Computed values

ωB97M-V/SMD//B3LYP-D4 gives the first intermediate in the aqueous cleavage of the Si-N bond of SiF3-N(SiH3)2 (a cluster model of silicon nitride) by H3PO4 with H3O⁺ (3 further explicit waters, etchant at 1 mol/L, its parts already together, associative path; at this point: adduct) a Si-N Wiberg bond order (bond to the leaving group) of 0.76, an intrinsic atomic orbital charge on the central Si of 1.97 e, an intrinsic atomic orbital charge on the leaving N of -1.34 e and a Si-O Wiberg bond order (new bond) of 0.46.